Calculated properties

crystal & case & functional & remark & (+1/0) charge transition level above the VBM of amorphous La$_2$O$_3$ [eV] \\
\hline
V_O near the a-La$_2$O$_3$/a-SiO$_2$ interface & 1.8 Å from interface 1 in a-La$_2$O$_3$, coordinated by 4 La & TASK & one site in one model; a metastable level in HSE06; the glass itself may hold the carrier; a nearby site is lower; a lower state of another sort isn't counted; the same calculation in HSE06 missed its lab check & 4.07 \\